DFT results

crystal & symmetry & case & method & remark & result \\
\hline
trigonal Ti5ZrN6 & No. 164 & - & PBEsol & - & room-temperature resistivity 17 μΩ·cm \\
tetragonal RhW4 & No. 87 & - & HSE06 & without LO-TO splitting & highest phonon wavenumber at q = 0 (without LO–TO splitting) 197 cm^-1 \\
orthorhombic Al6P5As & No. 21 & - & BEEF-vdW & - & me* 0.34 mₑ \\
InTiZnGa & Pmmm & - & HSE06 & - & formation energy -0.2 eV atom⁻¹ \\
BaPdGe3 & Fmm2 & - & LDA & - & computed band gap Eg 0.0 eV \\
rhombohedral BaSb2Al2O7 & No. 155 & +2.4% uniaxial strain along [11-20], other dimensions held & PBEsol & - & strain energy 3.469 meV atom⁻¹; σ (uniaxial, tension positive) 2.710 GPa \\
hexagonal lanthanum disilicide & No. 191 & - & r2SCAN & - & ρ0 × λ (∥ c) 16.77 10⁻¹⁶ Ω m² \\
trigonal VHfBr6 & No. 162 & - & HSE06+D3(BJ) & - & arithmetic mean of the Voigt and Reuss shear moduli 9.06 GPa; polycrystalline Young's modulus (Hill) 22.87 GPa; elastic stiffness coefficient c11 27.71 GPa; elastic stiffness coefficient c12 6.56 GPa; elastic stiffness coefficient c13 3.88 GPa; elastic stiffness coefficient c33 69.52 GPa \\
rhombohedral Al3B2As5 & No. 160 & +2.4% biaxial strain in the (10-10) plane, other dimensions held & r2SCANh & - & computed lowest direct bandgap 1.172 eV; strain energy 15.42 meV atom⁻¹; average of the two in-plane principal stresses (tension taken as positive) 5.117 GPa \\
orthorhombic MoNb2Sc & No. 71 & - & PBEsol & - & atomic volume 18 Å^3/atom \\
tetragonal AlGa2BSb4 & No. 111 & - & LDA & - & atomic volume 25 Å^3/atom \\
BaCaMg & I4mm & -1% biaxial strain in the (110) plane & r2SCAN & - & lowest q = 0 optical phonon frequency ν_opt (minus sign if imaginary) 87.95 cm^-1 \\